Calculated properties

r2SCAN meta-GGA gives the (110) surface of YMgCu4 in Cmmm, orthorhombic a specific surface energy of 1.2 J/m^2.
r²SCAN+rVV10 gives ReP in P-6m2, hexagonal a formation energy of -0.2 eV atom⁻¹.
r2SCAN meta-GGA predicts that Sc2VN3 in C2/m, monoclinic has a maximum local magnetic moment of 1.26 μ_B, a net magnetization of 0.00 T, an abs((N_↑ − N_↓)/(N_↑ + N_↓)) at EF of 0.00 % and an energy gain of the FM state over the most stable alternative spin configuration of -73 meV per magnetic atom.
r2SCAN meta-GGA gives Ta2VNi6Ga3 in I4/mmm a mass density of 10.69 g/cm3, a formation energy with respect to competing phases of 37 meV atom⁻¹, an E_coh of 5.09 eV atom⁻¹ and a Fermi-level density of states of 0.59 per eV per atom.
PBEsol+DMFT at 600 K with a fixed double counting, paramagnetic predicts that Ti2Fe3P in P6_3/mmc, hexagonal (double counting: fixed, bands: pbesol, kelvin: 600) has a band gap of the paramagnetic state from DMFT of 0.0 eV, a DMFT quasiparticle mass enhancement m*/mb of 2.13, a DMFT-calculated electronic heat capacity coefficient per f.u. of 68.2 mJ/(mol K²), a largest long-lived local moment along one axis in paramagnetic DMFT of 0.85 μ_B and a largest DMFT instantaneous local moment m_inst along the spin quantisation axis of 1.93 μ_B.
r2SCAN meta-GGA gives the (102) surface of Fe2NiPt in P4/mmm a work function φ of 4.7 eV.
r²SCAN+rVV10 predicts that GaReI6 in P-1, triclinic has a V/N of 41 Å^3/atom.
r2SCAN meta-GGA gives CuMn2WN4 in I-4, tetragonal a formation energy of -0.4 eV atom⁻¹.
r2SCAN meta-GGA predicts that Ba3RuO5 in P2_1/m, monoclinic has a V/N of 17 Å^3/atom.
r2SCAN meta-GGA predicts that RaRuO4 in I41/amd has a formation energy of -1.7 eV atom⁻¹.
PBEsol+DMFT at 600 K, paramagnetic gives Cr2GaN MAX phase (double counting: following, bands: pbesol, kelvin: 600) a band gap of the paramagnetic state from DMFT of 0.0 eV, a long-time μ_loc (DMFT) of 2.09 μ_B and an instantaneous on-site magnetic moment m_inst (DMFT) of 2.76 μ_B.
r²SCAN+rVV10 predicts that K3Mn5Al2TiO16 in P1, triclinic (remark: the magnetic order is undecided) has a maximum local magnetic moment of 3.14 μ_B, a net magnetization of 0.26 T and an energy gain of the FM state over the most stable alternative spin configuration of -16 meV per magnetic atom.
r²SCAN+rVV10 gives HfRuTaO7 in P2/c a formation energy of -2.6 eV atom⁻¹.
DFT-LDA predicts that CuBi in P21/c has a V/N of 22 Å^3/atom.
r²SCAN+D4 predicts that Li2Bi4Se7 in R-3m, rhombohedral has a mass density of 6.69 g/cm3, a formation energy with respect to competing phases of 54 meV atom⁻¹ and a Fermi-level density of states of 0.06 per eV per atom.
GW (G₀W₀@HSE06) predicts that CaPb(BO3)2 in R-3, rhombohedral has a calculated energy gap of 4.8 eV.